First-principles data

According to r²SCAN+SOC, Sc2Pd8Te [P4/mmm] has a DOS within ~0.4 eV of E_F of 0.294 states/eV per atom.

According to PBEsol, Zr6C2N [P4_2/mnm] has an elastic stiffness c33 of 319.8 GPa, an elastic stiffness c44 of 96.56 GPa, a Poisson's ratio (Voigt–Reuss–Hill average) of 0.276, a longitudinal sound velocity v_l (polycrystalline) of 6.654 km/s, an isotropic aggregate V_S of 3.699 km/s and an elastic-constant Debye temperature T_D of 483.3 K.

At the PBEsol+D3(BJ) level, Pb substituting for Ge in CdIn2GeAs4 [I-42m] (1 in 4) shows a theoretical HOMO-LUMO gap of 0.000 eV.

At the r2SCAN level, Mg5Sn2 [Ibam] shows a formation energy of -0.14 eV atom⁻¹.

At the r²SCAN+SOC level, the (10-11) surface of HfCu2 [P6/mmm] (15.6 Å film) shows a work function of 4.24 eV.

According to DSH, a neutral hydrogen interstitial in BaSrSe2O6 [R-3] (30-atom simulation cell) has a theoretical maximum bandgap in the neighbourhood of the Fermi energy of 4.060 eV, a theoretical HOMO-LUMO gap of 4.060 eV and a net spin magnetic moment per cell of 1 μB.

At the PBEsol level, a neutral copper interstitial in NaRa2O6At [Fm-3m] (30-site supercell, all Δμ = 0 relative to the elemental phases) shows an E_form of 2.42 eV.

According to PBEsol, PuPd5Al2 [C2/m] has a DOS within ~0.4 eV of E_F of 1.134 states/eV per atom and a largest atomic spin magnetic moment of 4.662 μB.

At the PBEsol level, the (110) surface of MnRh2Ga [Fm-3m] (10.6 Å film) shows a DOS within ~0.2 eV of E_F of 0.835 states/eV per atom, a spin polarisation near the Fermi level of 48.02 % and a largest atomic spin magnetic moment of 3.791 μB.

At the WC level, a neutral tin monovacancy (site 2 of 3) in ordered Sn0.1875Ge0.6875Si0.125 [P3m1] (48-atom simulation cell) (remark: doubtful: the moment doesn't fit the electron count, so bands are partly filled on this k-mesh) shows a net spin magnetic moment per cell of 0.660 μB and a largest atomic spin magnetic moment of 0.210 μB.

According to r2SCAN, Nb2VW9 [Immm] has a Hill shear modulus of 125.3 GPa, an E_Hill of 327.8 GPa, an energy of mixing ΔE_mix (reference states: VW3 and NbW3, both in space group Fm-3m) of 9.131 meV/atom, a Poisson's ratio (Voigt–Reuss–Hill average) of 0.308, a longitudinal sound velocity v_l (polycrystalline) of 5.246 km/s and an isotropic aggregate V_S of 2.765 km/s.

At the PBEsol level, the (100) surface of Ba2HfSe4 [I4/mmm] (7.7 Å film) shows an E_vac − E_CBM of 3.47 eV.